1. AgZnPO4 in I-4, Sb substituting for P, 1 in 5: HSE06 (remark: doubtful: it includes the strain energy of another functional's geometry) energy of substitution 5.5 eV
2. MgCuVO4 in Cmcm, Hf substituting for V, 1 in 4: N12 theoretical widest band gap in the vicinity of the Fermi level 1.298 eV, theoretical energy of the lowest unoccupied state relative to the highest occupied state 0.000 eV
3. triclinic ordered MoAs0.25P1.75 in P1: HSE06 theoretical Eg 0.0 eV
4. rhombohedral Sc4InAl2N7 in R-3m: PBEsol bulk modulus K 218 GPa
5. SrScPd2Al in I-4m2, (100) surface, 4.3 Å film: r2SCAN specific surface energy 1.0 J/m2
6. tetragonal TiNb3C2N2(100) surface in I4/mmm, 6.6-Å-thick slab: HSE06 (remark: doubtful: it includes the strain energy of another functional's geometry) specific surface energy 1.5 J/m2
7. tetragonal Zr8Au in I4/mmm: r2SCAN volume per atom 22 Å³ per atom
8. rhombohedral Nb2Zn3Ga in R-3m, neutral Ga-on-Nb antisite (Ga_Nb), pure-element reservoirs, 24-atom supercell: r2SCAN defect formation energy 2.0 eV
9. hexagonal Sc3ZnGa3Ge2(10-10) surface in P-62m, 17.6-Å-thick slab: HSE06 theoretical Eg 0.0 eV
10. hexagonal Zr2PtPdGa2(11-20) surface in P-6m2, 4.5-Å-thick slab: optPBE-vdW electronic density of states near the Fermi level (within about 0.2 eV) 1.075 states/eV per atom
11. monoclinic ZrTiMo2C4(010) surface in C2/m, 7.7-Å-thick slab: BEEF-vdW (remark: doubtful: it includes the strain energy of another functional's geometry) specific surface energy 2.9 J/m2
12. rhombohedral Zn2Cr3GaSe8 in R-3m, neutral Se-site vacancy (V_Se) (next to 3 Cr and 1 Zn), pure-element reservoirs, 28-atom supercell: r2SCAN (remark: not the ground state) defect formation energy 3.1 eV
13. ordered In0.875Ga0.125Se, neutral Ga-on-Se antisite (Ga_Se) (site 3 of 4) in a sheet, calculated in a cell of 32 atoms: r2SCAN+D3(BJ) (remark: doubtful) net magnetic moment of the simulation cell (spin only) 0.333 μ_B, maximum spin magnetic moment on a single atom 0.059 μ_B
14. trigonal TlGeSbBr6(11-20) surface in P312, 3.6-Å-thick slab: PBEsol electron affinity (EA) 4.2 eV
15. MgHfIr2 in Fm-3m, (110) surface, 4.5 Å film: MS1 (remark: doubtful) electronic density of states near the Fermi level (within about 0.2 eV) 0.390 states/eV per atom
16. AgGa2Al3 in C2/m, (010) surface, 8.7 Å film: r2SCAN work function Φ 4.0 eV